According to r2SCAN+U, orthorhombic Li$_{3}$Ni$_{2}$RuO$_{6}$ in Fddd has a heat of formation of -1.7 eV/atom. At the r2SCAN+U level, tetragonal CuB2O4 in P42/mcm, no. 132 shows a net magnetic moment μ of 0.0 μB/atom.